DFT results

supported Pt_4 cluster on bare TiN(100), most stable isomer not lying flat on the surface by r2SCAN+rVV10 => closest Pt···Pt contact within the cluster 2.55 Å, shortest adsorbate–N(surface) distance 1.97 Å, qB(cluster) -1.25 e, sum of the Hirshfeld spin moments of the cluster atoms 0.0 μ_B, adhesion energy relative to the free cluster frozen in its supported geometry (positive = bound) 9.63 eV